Computed values

| Crystal | System | Theory | Remark | Ionization energy [eV] |
|---|---|---|---|---|
| ZnGeSe2 | sheet, on the lattice of CdGeSe2 | DFT-LDA | doubtful | 6.30 |
| ordered Hf0.75Ti0.25S0.25Se1.75 | two-dimensional (2D) nanosheet, biaxial in-plane strain ε = +4% | LAK | - | 6.15 |
| PtSSe | two-dimensional (2D) nanosheet, biaxial in-plane strain ε = +3% | BLYP | - | 5.66 |
| GeS | sheet, +1% biaxial strain in its plane | DFT (PBE) | - | 5.13 |
| BiSbSeTe2 | two-dimensional (2D) nanosheet | DFT (r2SCAN) | doubtful | 5.45 |
| SnPt2S2Te3Se | two-dimensional (2D) nanosheet, uniaxial strain ε_xx = +2.4%, x ∥ shortest lattice vector | DFT (PBEsol) | doubtful | 5.35 |
| HfSSe | sheet | BLYP+SOC | - | 5.36 |
| WSSe | two-dimensional (2D) nanosheet, biaxial in-plane strain ε = +1% | DFT (PBEsol) | doubtful | 5.10 |